When a lone Cu atom adsorbed on Rh(111) with both in-plane lattice constants expanded by 3% is calculated with RPBE (remark: not checked against measurements; the program warned about an electronic state), the surface migration energy by the hopping mechanism, easiest direction is 0.102 eV. We ran RPBE on the Mo adatom on pseudomorphic 2 ML Au/Ru(0001) (remark: not checked against measurements; the added element's arrangement is assumed) and found that its surface migration energy by the hopping mechanism, easiest direction is 0.759 eV. We ran GGA-PBEsol on a single Cu adatom on a pseudomorphic Co monolayer on Cu(100) (remark: not checked against measurements; the added element's arrangement is assumed) and found that its surface migration energy by the hopping mechanism, easiest direction is 0.608 eV and its adatom–substrate atom exchange barrier is 0.359 eV. When a single Mo adatom on Al(110) is calculated with GGA-PBEsol (remark: the same calculation in r2SCAN+rVV10 missed its lab check on barriers; the adatom is metastable, as it's lower once it enters or rearranges the surface), the surface migration energy by the hopping mechanism, easiest direction is 0.392 eV, the E<sub>a</sub> for hopping along the second-fastest diffusion direction is 2.264 eV and the adatom–substrate atom exchange barrier is 0.105 eV. When a single Co adatom on clean GaAs(110) is calculated with rev-vdW-DF2 (remark: the same calculation in r2SCAN+rVV10 missed its lab check on barriers; it lies within the top layers, so is no ordinary adatom; assumes that the spin changes freely along the path), the surface migration energy by the hopping mechanism, easiest direction is 0.609 eV and the E<sub>a</sub> for hopping along the second-fastest diffusion direction is 1.730 eV. When a single Ir adatom on Ir(111) with the in-plane lattice compressed by 1.5% in both directions is calculated with RPBE (remark: not checked against measurements), the surface migration energy by the hopping mechanism, easiest direction is 0.319 eV. When a single Mo adatom on Mo(110), with half a layer of O in threefold hollows (2×1) is calculated with rev-vdW-DF2 (remark: the same calculation in r2SCAN+rVV10 missed its lab check on barriers; the adatom is metastable, as it's lower once it enters or rearranges the surface; it may sink or react before it hops), the surface migration energy by the hopping mechanism, easiest direction is 0.954 eV and the E<sub>a</sub> for hopping along the second-fastest diffusion direction is 1.052 eV. We ran r2SCAN+rVV10 on one Co adatom on Co(0001) with substitutional Ta at x = 0.25 in the first atomic layer (remark: not checked against measurements; the added element's arrangement is assumed) and found that its surface migration energy by the hopping mechanism, easiest direction is 0.735 eV and its adatom–substrate atom exchange barrier is 1.119 eV. We ran RPBE on an isolated Cl adatom on Pt(111) (remark: the same calculation in r2SCAN+rVV10 missed its lab check on barriers) and found that its surface migration energy by the hopping mechanism, easiest direction is 0.162 eV. When a single W adatom on Ta(110) with Sn in a quarter of its top layer is calculated with RPBE (remark: not checked against measurements; the added element's arrangement is assumed), the surface migration energy by the hopping mechanism, easiest direction is 1.441 eV and the adatom–substrate atom exchange barrier is 0.793 eV. We ran r2SCAN+rVV10 on an isolated Cl adatom on Ti(0001) (remark: this method missed its lab check on barriers) and found that its surface migration energy by the hopping mechanism, easiest direction is 0.263 eV. When a single Ti adatom on clean AlN(10-10) is calculated with HSE06//r2SCAN+rVV10 (remark: the same calculation in r2SCAN+rVV10 missed its lab check on barriers; the adatom is metastable, as it's lower once it enters or rearranges the surface; the program warned about an electronic state; assumes that the spin changes freely along the path), the surface migration energy by the hopping mechanism, easiest direction is 0.675 eV. When a single Mn adatom on clean GaN(10-10) is calculated with GGA-PBEsol (remark: the same calculation in r2SCAN+rVV10 missed its lab check on barriers; a lower route may have been missed), the surface migration energy by the hopping mechanism, easiest direction is 0.507 eV and the E<sub>a</sub> for hopping along the second-fastest diffusion direction is 1.495 eV. We ran r2SCAN+rVV10 on an isolated W adatom on single-layer WS<sub>2</sub> (remark: this method missed its lab check on barriers; the adatom is metastable, as it's lower once it enters or rearranges the surface) and found that its surface migration energy by the hopping mechanism, easiest direction is 0.356 eV. We ran RPBE on Ru/TiN(111) (single adatom, 1 ML NH adsorbed at next-layer N sites) (remark: the same calculation in r2SCAN+rVV10 missed its lab check on barriers; the adatom is metastable, as it's lower once it enters or rearranges the surface; it may sink or react before it hops; it has partly or wholly broken a bond of the surface; an idealized termination) and found that its surface migration energy by the hopping mechanism, easiest direction is 1.391 eV. We ran RPBE on an isolated O adatom on Pd(111) (remark: the same calculation in r2SCAN+rVV10 missed its lab check on barriers; the slab's magnetism may be an artefact) and found that its surface migration energy by the hopping mechanism, easiest direction is 0.486 eV. When a single Ru adatom on one pseudomorphic layer of Pd grown on W(110) is calculated with GGA-PBEsol (remark: not checked against measurements; the added element's arrangement is assumed), the surface migration energy by the hopping mechanism, easiest direction is 0.522 eV. When Ni on 1L 1T-HfS<sub>2</sub> (one adsorbed atom) is calculated with GGA-PBEsol (remark: the same calculation in r2SCAN+rVV10 missed its lab check on barriers), the surface migration energy by the hopping mechanism, easiest direction is 1.122 eV. When a single Ag adatom on Ag(111) with the in-plane lattice compressed by 3% in both directions is calculated with r2SCAN+rVV10 (remark: not checked against measurements), the surface migration energy by the hopping mechanism, easiest direction is 0.043 eV. We ran HSE06//r2SCAN+rVV10 on an isolated Si adatom on single-layer MoS<sub>2</sub> (remark: the same calculation in r2SCAN+rVV10 missed its lab check on barriers; functionals disagree on its spin) and found that its surface migration energy by the hopping mechanism, easiest direction is 0.218 eV. When an isolated Rh atom on 2×1-reconstructed Si(100) with each dimer atom capped by one Cl is calculated with rev-vdW-DF2 (remark: the same calculation in r2SCAN+rVV10 missed its lab check on barriers; the adatom is metastable, as it's lower once it enters or rearranges the surface; it may sink or react before it hops; it lies within the top layers, so is no ordinary adatom), the surface migration energy by the hopping mechanism, easiest direction is 0.679 eV. We ran r2SCAN+rVV10 on an adsorbed Cl monomer on clean TaN(100) (cubic, distorted) (remark: this method missed its lab check on barriers; the program warned about an electronic state; the slab's magnetism may be an artefact; a soft, vacancy-free slab, unlike the real crystal) and found that its surface migration energy by the hopping mechanism, easiest direction is 0.365 eV and its E<sub>a</sub> for hopping along the second-fastest diffusion direction is 0.536 eV. When an isolated W adatom on Re(0001) is calculated with GGA-PBEsol (remark: the same calculation in r2SCAN+rVV10 missed its lab check on barriers), the surface migration energy by the hopping mechanism, easiest direction is 0.378 eV. When a single Cu adatom on diamond(111), with one H on each top C atom is calculated with rev-vdW-DF2 (remark: the same calculation in r2SCAN+rVV10 missed its lab check on barriers; a lower site between the capping atoms may have been missed), the surface migration energy by the hopping mechanism, easiest direction is 0.006 eV. We ran rev-vdW-DF2 on a single Cu adatom on bare W-terminated WC(0001) (remark: the same calculation in r2SCAN+rVV10 missed its lab check on barriers) and found that its surface migration energy by the hopping mechanism, easiest direction is 0.195 eV. We ran rev-vdW-DF2 on a single Cu adatom on clean NiAl(110) (remark: the same calculation in r2SCAN+rVV10 missed its lab check on barriers) and found that its surface migration energy by the hopping mechanism, easiest direction is 0.361 eV. We ran rev-vdW-DF2 on one Zn adatom on the clean monoclinic ZrO<sub>2</sub>(-111) surface (remark: the same calculation in r2SCAN+rVV10 missed its lab check on barriers) and found that its surface migration energy by the hopping mechanism, easiest direction is 0.075 eV and its E<sub>a</sub> for hopping along the second-fastest diffusion direction is 0.103 eV.